Simulation summary

Compound & Theory & Result \\
\hline
S hopping along Ge(for Si¹⁺)-Se(for O)-Si⁴⁺ at a Si(111)/SiO2 interface, model C (across 20: Si-O-Si 135°) & PET-MAD (a learned potential) & energy difference for the hop (final minus initial) -0.0366 eV; E$_m$ 1.26 eV \\
O on Th(111) & RPA (VASP) & O adatom adsorption energy (1/4 ML) -4.90 eV; differential adsorption energy of oxygen on going from 1/4 to 1/2 monolayer -5.00 eV; differential O adsorption energy from 1/2 to 1 ML -5.00 eV \\
the insertion of AlF into H3Ge-Cl & ωB97M-V (PySCF, def2-TZVPD, basis: jun-cc-pV(T+d)Z) & BE of the complex 17.86 kJ mol⁻¹; energy of reaction -156.29 kJ mol⁻¹ \\
O migration along the O–Si⁴⁺–O path at the Si(001)/SiO$_2$ interface (model B, around site 3, Si–O–Si angles 123° and 134°) & PET-MAD (a learned potential) & energy difference for the hop (final minus initial) -0.321 eV; E$_m$ 0.453 eV \\
(10$\bar{1}$4) ruthenium grain boundary in its second structural form & PET-MAD (a learned potential, grain ang: 20, relaxed ang: 15) & GB energy 1.57 J m-2; excess volume ΔV/A 0.245 Å \\
Σ17(530) grain boundary in W (structure 2) with B at interstitial site 1 and C at interstitial site 2 & PET-MAD (a learned potential, grain ang: 18, relaxed ang: 13) & segregation energy normalised per defect -3.41 eV; GB energy -1.18 J m-2; excess volume ΔV/A 0.483 Å \\
amorphous Ni$_{0.50}$(Si,Ge)0.50 contact on Si$_{0.5}$Ge$_{0.5}$ (sample 3) with P in place of the plane-1 Si atom at site 3 (adjacent to 3 Ni, 2 Ge and 1 Si) & HSE06+SOC & segregation energy relative to the bulk -1.24 eV; change in electron Schottky barrier height -0.124 eV \\
Ru grain boundary on (10$\bar{1}$3) with interstitial hole 1 occupied by C & r2SCAN (VASP, on a learned potential's structure, coarse mesh) & segregation energy normalised per defect -1.12 eV \\